DFT results

Within DFT-HSE06, a pair made of zirconium replacing silicon and the lithium interstitial (Zr$_{\mathrm{Si}}$–Li$_{\mathrm{i}}$) in quartz (SiO$_2$) (P3$_2$21, trigonal) (in its lowest form at each charge) (remark: the supercell may bias an open shell's anisotropy; not checked against measurements) is found to have a formation energy sensitivity to equibiaxial tensile strain in the (001) plane for the defect with charge 0, ∂E$_{form}$/∂ε of -253 meV/%, a strain sensitivity of the defect formation energy under [100] uniaxial tensile stress, signed minimum over orientations (q = 0) of -157 meV/% and a maximum ∂E$_{form}$/∂ε over orientations, uniaxial tension along [100] with lateral relaxation, charge state 0 of -52 meV/%.

Within DFT-r2SCAN, a pair made of carbon replacing oxygen and tantalum replacing hafnium (CO–TaHf) in m-HfO$_2$ (in its lowest form at each charge) (remark: the supercell may bias an open shell's anisotropy; not checked against measurements) is found to have a dE_f/dε_∥ ((001) biaxial strain, tension positive, charge state +2, E$_F$ = E$_{VBM}$) of 6 meV/% and a formation energy change per unit tensile strain under [100] uniaxial stress, q = +2, E$_F$ at the valence band maximum of 42 meV/%.

A pair made of calcium replacing yttrium and fluorine replacing oxygen (CaY–FO) in C-type Y$_2$O$_3$ (in its lowest form at each charge) was studied in DD-r2SCAN (remark: the supercell may bias an open shell's anisotropy; not checked against measurements), where its minimum dE_f/dε over defect orientations for biaxial tensile strain in the (001) plane, q = -1, E$_F$ at the VBM equals -54 meV/%, its max. slope of formation energy vs. (001) biaxial tensile strain across orientational variants of the defect, q = -1, E$_F$ = VBM equals -41 meV/%, its lowest slope of formation energy vs. tensile strain among defect orientations, uniaxial stress along [110], charge -1, Fermi level at the valence band maximum equals -31 meV/% and its max ∂E$_{form}$/∂ε for [110] uniaxial stress, tension positive, maximum taken over orientations, charge state q = -1, ε$_F$ = VBM equals -9 meV/%.

Within DD-r2SCAN, a pair made of lanthanum replacing zirconium and tantalum replacing zirconium (LaZr–TaZr) in monoclinic ZrO$_2$ (in its lowest form at each charge) (remark: the supercell may bias an open shell's anisotropy; not checked against measurements) is found to have a dE_f/dε_∥ ((001) biaxial strain, tension positive, charge state -1, E$_F$ = E$_{VBM}$) of -229 meV/% and a formation energy change per unit tensile strain under [100] uniaxial stress, q = -1, E$_F$ at the valence band maximum of -103 meV/%.

A pair made of magnesium replacing aluminum and zirconium replacing aluminum (MgAl–ZrAl) in alpha-Al$_2$O$_3$ (in its lowest form at each charge) was studied in DFT-HSE06 (remark: the supercell may bias an open shell's anisotropy; not checked against measurements), where its dE_f/dε_∥ ((001) biaxial strain, tension positive, charge state +1, E$_F$ = E$_{VBM}$) equals -360 meV/%, its lowest slope of formation energy vs. tensile strain among defect orientations, uniaxial stress along [100], charge +1, Fermi level at the valence band maximum equals -140 meV/% and its max ∂E$_{form}$/∂ε for [100] uniaxial stress, tension positive, maximum taken over orientations, charge state q = +1, ε$_F$ = VBM equals -119 meV/%.